Simulation summary

* [Si(C<sub>3</sub>H<sub>4</sub>O<sub>3</sub>)(OH)<sub>3</sub>]⁻ dissolved in water, trigonal bipyramidal, singlet, ligand bound by 1 alcohol O and 1 carboxyl O; ligand, in any protonation state: L-lactate: B3LYP-D4/C-PCM with no outer waters bond length from Si to the ligand's alcohol O 1.684 Å, bond length from Si to the ligand's carboxyl O 1.976 Å, shortest bond length from Si to hydroxide 1.671 Å, longest bond length from Si to hydroxide 1.703 Å